Computed values

alpha-BiO₄Ta, Bi 4f level, reference: bismuth, in space group 166; r2SCAN meta-GGA; core-level binding energy referenced to the VBM: 157.17 eV; core-level binding energy shift: 0.17 eV; initial-state contribution to the core-level shift: -1.15 eV; core-level shift due to final-state effects: 1.31 eV
beta-PtO2 in Pnnm, Pt 4f7/2 core level; HSE06 hybrid DFT; core-level binding energy referenced to the VBM: 72.05 eV
Ge(SeO3)2 in P21/c, O 1s core level; HSE06 hybrid DFT; core-level binding energy referenced to the VBM: 527.53 eV
Ba₂O₇V₂ in #2, O 1s level; HSE06 hybrid DFT; core-level binding energy referenced to the VBM: 526.43 eV
Bi₁₂O₂₀Sn in #197, Sn 3d5/2 level; HSE06 hybrid DFT; core-level binding energy referenced to the VBM: 481.43 eV
zinc blende SeZn in #216, Se 3d level, reference: 2H-NbSe2, in space group 194; r2SCAN meta-GGA; core-level binding energy referenced to the VBM: 53.45 eV; core-level binding energy shift: 0.35 eV; initial-state contribution to the core-level shift: -0.43 eV; core-level shift due to final-state effects: 0.78 eV
Ag₂AlGaO₄ in #164, Ag 3d5/2 level; HSE06 hybrid DFT; core-level binding energy referenced to the VBM: 365.05 eV
Li₇O₆Ta in #146, O 1s level, reference: IrO2, in space group 136; r2SCAN meta-GGA; core-level binding energy referenced to the VBM: 527.93 eV; core-level binding energy shift: -2.07 eV; initial-state contribution to the core-level shift: -4.13 eV; core-level shift due to final-state effects: 2.06 eV
MgCd7Te8 in F-43m, Cd 3d5/2 core level; HSE06 hybrid DFT; core-level binding energy referenced to the VBM: 402.07 eV
ordered In₀.₅Ga₁.₅O₃ in #2, O 1s level; HSE06 hybrid DFT; core-level binding energy referenced to the VBM: 526.87 eV
Bi3SbTe6 in R-3m, Sb 3d core level, reference: antimony, in space group 166; r2SCAN meta-GGA; core-level binding energy referenced to the VBM: 528.54 eV; core-level binding energy shift: 0.34 eV; initial-state contribution to the core-level shift: 0.05 eV; core-level shift due to final-state effects: 0.30 eV
beta′-MoO3 in P21/c, Mo 3d core level, reference: molybdenum, in space group 229; r2SCAN meta-GGA; core-level binding energy referenced to the VBM: 230.13 eV; core-level binding energy shift: 2.23 eV; initial-state contribution to the core-level shift: 0.69 eV; core-level shift due to final-state effects: 1.54 eV
Ba₂In₂O₅ in #46, Ba 3d5/2 level; HSE06 hybrid DFT; core-level binding energy referenced to the VBM: 773.67 eV
pyrochlore Lu₂O₇Sn₂, O 1s level, reference: IrO2, in space group 136; r2SCAN meta-GGA; core-level binding energy referenced to the VBM: 528.19 eV; core-level binding energy shift: -1.81 eV; initial-state contribution to the core-level shift: -3.48 eV; core-level shift due to final-state effects: 1.66 eV
GaSe in P-6m2, Ga 2p3/2 core level; HSE06 hybrid DFT; core-level binding energy referenced to the VBM: 1114.26 eV
Be₂Se₃Zn in #9, Se 3d level, reference: 2H-NbSe2, in space group 194; r2SCAN meta-GGA; core-level binding energy referenced to the VBM: 53.54 eV; core-level binding energy shift: 0.44 eV; initial-state contribution to the core-level shift: -0.58 eV; core-level shift due to final-state effects: 1.02 eV